{"compound": "Li6OsN4", "space_group": "P42/nmc", "method": "r2SCAN shifted to the HSE06 gap", "long-wavelength limit of the optical refractive index n_∞": 2.59, "high-frequency dielectric constant": 6.73, "index of refraction at 589 nm": 1.67, "static electronic birefringence": 0.394, "refractive-index anisotropy at 589 nm": 0.007, "direct absorption edge (α = 1 μm⁻¹) [eV]": 1.27}
{"compound": "Cu4ZrS4", "space_group": "I-42m", "method": "r2SCAN shifted to the HSE06 gap", "long-wavelength limit of the optical refractive index n_∞": 2.73, "high-frequency dielectric constant": 7.43, "index of refraction at 589 nm": 2.97, "static electronic birefringence": 0.037, "refractive-index anisotropy at 589 nm": 0.042, "Abbe value": 8.1}